Calculated properties

formula & symmetry & functional & result \\
\hline
Cs2KRuF6 & Fm-3m & r2SCAN & magnetic moment on the ruthenium atom 0.64 Bohr magnetons \\
rhombohedral LaY₃Au₄ & #166 & r2SCAN & Y–Au nearest-neighbor distance 2.98 Å; La–Au nearest-neighbor distance 3.22 Å \\
triclinic C₃₂H₁₆Cl₂N₈Sn & #2 & r2SCAN+rVV10 & average electron effective mass 2.40 m_0 \\
monoclinic SrAu₂Ga₅ & #12 & r2SCAN & real dielectric function ε1(633 nm) -10; imaginary relative permittivity (2nk) at 633 nm 30 \\
monoclinic K₂NaCu₂Cl₆ & #12 & r2SCAN+U+rVV10 & plasma frequency 0.97 eV; root-mean-square Fermi velocity 1.47 ×10⁵ m/s; ρ0λ product 79.0 ×10⁻¹⁶ Ω m²; minimum plasma frequency 0.09 eV; largest principal plasma frequency 1.65 eV; best-axis ρλ 27.2 ×10⁻¹⁶ Ω m² \\
orthorhombic BaCd₂O₃ & #59 & r2SCAN & atomic volume 16.1 Å³ per atom \\
monoclinic Li₄HfIrO₆ & #5 & r2SCAN & 5d orbital population per Hf atom (occupied states) 1.8; mean energy of the filled hafnium 5d states measured from the valence band edge -4.89 eV; 5d orbital population per Ir atom (occupied states) 6.7; mean energy of the filled iridium 5d states measured from the valence band edge -3.69 eV; 2p orbital population per O atom (occupied states) 5.1; mean energy of the filled oxygen 2p states measured from the valence band edge -3.89 eV \\
monoclinic C₅H₁₂ClN & #14 & r2SCAN+rVV10 & average electron effective mass 7.00 m_0 \\